## an extra Sn atom in organosilicate glass (SiCOH) with two methyl groups to three Si, Fermi level at mid-gap
r2SCAN+rVV10 on r2SCAN geometries results
remark: not checked against measurements; the glass is a bond-switching model; a higher charge may be more stable; no lower charge was tried
thermodynamically stable charge state: 0.00 e

## an extra Zn atom in amorphous InGaZnO4, Fermi level at mid-gap
r2SCAN+rVV10 on r2SCAN geometries results
remark: not checked against measurements; a learned potential made the glass
thermodynamically stable charge state: 2 e

## Na interstitial in a-ZnSnO3, Fermi level at the middle of the band gap
PBEsol on r2SCAN geometries results
remark: not checked against measurements; a learned potential made the glass
thermodynamically stable charge state: 1 e

## Al interstitial in a-Zn2SiO4, Fermi level at the middle of the band gap
DD-PBE0 on r2SCAN geometries results
remark: not checked against measurements; a learned potential made the glass
thermodynamically stable charge state: 3 e

## silicon (space group Fd-3m), chromium interstitial at the 90° Shockley partial, Burgers vector 1/6⟨112⟩, line along ⟨110⟩, glide plane (111), core structure: glide set, with the single-period reconstruction, one defect per 15.4 Å of line
HSE06 on r2SCAN geometries results
remark: not checked against measurements
equilibrium charge state q at the dislocation core for EF = E_VBM + Eg/2: 1 e
most stable charge state in the bulk with the Fermi level at mid-gap: 1 e
+1/0 charge-state transition energy at the dislocation core, referenced to the bulk valence band edge: 0.84 eV

## Mn interstitial in a-SiO2, Fermi level at the middle of the band gap
HSE06 on r2SCAN geometries results
remark: not checked against measurements; a learned potential made the glass
thermodynamically stable charge state: 2 e

## interstitial La in a-Si:H with 10 at.% H, Fermi level at the middle of the band gap
DD-PBE0 on r2SCAN geometries results
remark: not checked against measurements; a learned potential made the glass
thermodynamically stable charge state: 1 e

## Sn interstitial in a-Si3N4, Fermi level at the middle of the band gap
PBEsol on r2SCAN geometries results
remark: not checked against measurements; a learned potential made the glass; no lower charge was tried; the guest binds to a flaw of the glass in some cells; this method may prefer other sites
thermodynamically stable charge state: 0.00 e

## germanium (space group Fd-3m), P dopant on the Ge lattice site at the Shockley partial with 90° between its line and Burgers vector, Burgers vector 1/6⟨112⟩, line along ⟨110⟩, glide plane (111), core structure: glide set, with the double-period reconstruction, one defect per 16.1 Å of line
HSE06 on r2SCAN geometries results
remark: not checked against measurements; an electronic state is unsure
equilibrium charge state q at the dislocation core for EF = E_VBM + Eg/2: 1 e
most stable charge state in the bulk with the Fermi level at mid-gap: 1 e

## interstitial Mg atom in densified a-SiO2, Fermi level at the middle of the band gap
PBEsol on r2SCAN geometries results
remark: not checked against measurements; the glass is a bond-switching model
thermodynamically stable charge state: 2 e

## interstitial Ru solute atom in hydrogenated amorphous silicon carbonitride SiCN:H (39% H), Fermi level at the middle of the band gap
DD-PBE0 on r2SCAN geometries results
remark: not checked against measurements; the glass is a bond-switching model
thermodynamically stable charge state: 0.00 e

## an extra Zn atom in amorphous SiO2, Fermi level at mid-gap
r2SCAN+rVV10 on r2SCAN geometries results
remark: not checked against measurements; a learned potential made the glass; no lower charge was tried
thermodynamically stable charge state: 0.00 e